Calculated properties

formula  symmetry  theory  bulk modulus [GPa]
Sc6AlSn  P4/mmm  r2SCAN meta-GGA  68
cubic TaYBa₂S₆  #225  r2SCAN+rVV10  75
orthorhombic PdSr₂O₄  #55  r2SCAN meta-GGA  105
tetragonal IrNb₂Ta  #131  r2SCAN meta-GGA  242
cubic SrGeF₆ (strontium hexafluorogermanate)  #225  r2SCAN meta-GGA  55
Ce(H2PO2)3·H2O  P-1  r2SCAN+rVV10  27
tetragonal Cu₅Sc₄Sr  #123  r2SCAN meta-GGA  77
tetragonal SnAlPt₂Ca  #129  r2SCAN meta-GGA  99
tetragonal CuRuZr₂  #123  r2SCAN meta-GGA  157
cubic WMn₂Si  #225  r2SCAN meta-GGA  300
CaZn(CO3)2  R-3  r2SCAN meta-GGA  106
tetragonal AuRhLaSi₂  #119  r2SCAN meta-GGA  130